formula	system	theory	remark	result
(101) surface of α-cristobalite SiO₂ with 4.9 Q³ silanols/nm²	band of the symmetric C-H stretch of CH3 bonded to Mo (one mode per cell) at the reacting site after the step O-MoCl4* + AlMe3 → O-MoMeCl3* + AlMe2Cl (earlier: MoCl5 binds at O-H and loses Cl as HCl), 1.6 nm² surface cell	r2SCAN+rVV10	such values missed their lab check in r2SCAN+rVV10; the product may have lower forms	harmonic wavenumber 2985 cm-1; anharmonic wavenumber (Morse estimate) 2858 cm-1; harmonic wavenumber with D in place of H 2141 cm-1
monoclinic hafnium oxide	S–vacancy defect pair (SO–VO), 3-fold Hf-coordinated O site (mean distance 2.08 Å) and 3-fold Hf-coordinated O site (mean distance 2.08 Å), total magnetic moment 1 μB for q = -1 and 0 μB for q = -2	hybrid DFT (HSE06)	it has rearranged away from the named sites; one charge is never the lowest (negative U); such barriers missed their lab check, and real ones can be far lower	classical capture barrier from the configuration-coordinate curves (electron capture at charge -1) 0.04 eV; Marcus capture barrier (electron capture at charge -1) 0.04 eV